Compound; Symmetry; Method; Average volume per atom [Å3/atom]
Ga2AlPSe3; Cm, No. 8; MACE-MPA-0 (machine-learned potential); 24.2